Computed values

| formula | symmetry | system | theory | remark | result | observed |
|---|---|---|---|---|---|---|
| Sr2FeCuO4 | No. 12 | at p = 4.5 GPa | r²SCAN | - | net magnetic moment μ 0.0 μ_B/atom | - |
| C14H8Se2 | P21/c | +2% biaxial strain in the (100) plane | B3PW91 | - | calculated band gap 3.6 eV | - |
| Ca2LuNi7P3 | No. 119 | - | GGA-PBEsol | - | C33 200.7 GPa; C44 66.32 GPa; isotropic Poisson ratio (VRH) 0.316; longitudinal wave speed c_L in a polycrystal 5.573 km/s; polycrystalline shear wave velocity 2.892 km/s; θ_D from elastic constants 397.8 K | - |
| Co2Ni2GeSi | No. 99 | - | TM | - | net magnetic moment μ 0.2 μ_B/atom | - |
| ordered Ba0.2Sr0.8O | No. 12 | - | rigid-ion Morse (force field) | - | lowest zone-centre optic mode frequency (negative when imaginary) 78.77 cm^-1 | - |
| TiIr | P4/mmm | -0.8% uniaxial strain along [001] | OFR2 | - | N(E) within ~0.2 eV of E_F 0.930 states/eV per atom; average Fermi velocity 4.266 10⁵ m/s; uniaxial stress σ (positive in tension) -1.763 GPa | - |
| SrNiO3 | No. 186 | - | HSE | - | calculated band gap 2.9 eV | - |
| Ti3NbC2N2 | No. 166 | - | r²SCAN | - | formation enthalpy -1.4 eV atom⁻¹ | - |
| CsK3Cl8F4 | No. 139 | - | HSE | - | effective mass of electrons 0.62 m0 | - |
| Sc3HfAg4 | No. 139 | ordering with I4/mmm symmetry, 42% of pairs unlike | GGA-PBEsol | - | N(E) within ~0.4 eV of E_F 1.074 states/eV per atom; total-energy difference E − E(ordered P4/mmm) 2.855 meV/atom | - |
| Ru3CoAgAl4 | Fmm2 | - | r²SCAN | - | a-axis lattice constant 4.404 Å; b-axis length 13.10 Å; lattice parameter c 8.669 Å; crystal density 7.676 g/cm^3; mean nearest-neighbor separation 2.536 Å; min. Co–1NN distance 2.560 Å | - |
| C8H6N2O2Te4 | P-1 | +1% biaxial strain in the (010) plane | r2SCAN+D3(BJ) | - | N(E) within ~0.4 eV of E_F 0.088 states/eV per atom | - |
| MoSi2-type Cr2Al | - | uniaxial strain ε = +1.5% along [001] | GGA-PBEsol | - | volume 12 Å³ per atom | - |
| HfTiGe2O8 | Imm2 | +1.5% biaxial strain in the (001) plane | GGA-PBEsol | - | strain energy 4.781 meV/atom; average in-plane stress (σ_xx + σ_yy)/2 (tensile > 0) 5.030 GPa | - |
| Sc2InSbO6 | No. 146 | - | SevenNet-0 (machine-learned potential) | - | formation enthalpy -2.4 eV atom⁻¹ | - |
| Ag3InAl2Se6 | No. 122 | - | r²SCAN | - | volume 26 Å³ per atom | - |
| Pb2FeNbO6 | No. 225 | under uniaxial strain of +2.4% in the [110] direction, other dimensions fixed | PET-OMat-S (machine-learned potential) | not the ground state | strain energy 4.550 meV/atom; uniaxial stress σ (positive in tension) 3.292 GPa | - |
| NiPdPb2O8 | No. 44 | in the unit cell of NiPdSn2O8 | PBEsol+DMFT | - | calculated band gap 0.6 eV | - |
| 2H-ZnSe | - | uniaxial strain ε = -2.25% along [1-100] | HISS | - | effective mass of electrons 0.15 m0 | unstrained ZnSe (F-43m): electron mass 0.134 m_e |
| Sc3RhGaAl2SnGe | No. 46 | - | GGA-PBEsol | - | formation enthalpy -0.8 eV atom⁻¹ | - |
| Mg2Zn3S4Te | No. 160 | - | GGA-PBEsol | - | median optical transition energy 5.640 eV | - |
| K2HfPoO6 | No. 225 | - | GGA-PBEsol | - | formation enthalpy -2.0 eV atom⁻¹ | - |
| Sb4TeSe3Cl4 | No. 156 | - | rVV10 | - | incompressibility 27 GPa | - |
| Cu4Cd2SnSiS2Se6 | No. 8 | uniaxial strain ε = +2% along [001] | SevenNet-l3i5 (machine-learned potential) | - | strain energy 1.472 meV/atom; uniaxial stress σ (positive in tension) 1.015 GPa | - |
| SnO | P63mc | - | rev-vdW-DF2 | - | calculated lowest direct bandgap 1.632 eV | SnO (P4/nmm): smallest direct gap 2.27 eV |
| ZrMo2SnS8 | No. 10 | at p = 4 GPa | rev-vdW-DF2 | - | N(E) within ~0.4 eV of E_F 0.328 states/eV per atom | - |
| Ti3Cu2Al4 | No. 12 | - | HSE | - | N(E) within ~0.2 eV of E_F 0.378 states/eV per atom | - |
| RuAsSe | No. 14 | - | r²SCAN | - | calculated band gap 0.7 eV | - |
| MnAu5 | No. 38 | - | GGA-PBEsol | - | N(E) within ~0.4 eV of E_F 0.398 states/eV per atom; maximum local spin moment 4.111 μ_B | - |
| monoclinic ScOF | No. 14 | biaxial ε_∥ = -1%, (001) plane | GGA-PBEsol | - | strain energy 2.237 meV/atom; average in-plane stress (σ_xx + σ_yy)/2 (tensile > 0) -3.099 GPa | - |
| BaSrHfS4 | Cmmm | +1% biaxial strain in the (001) plane | HSE | doubtful | effective mass of electrons 0.27 m0 | - |
| NbVN2 | No. 25 | - | GGA-PBEsol | - | N(E) within ~0.2 eV of E_F 0.136 states/eV per atom | - |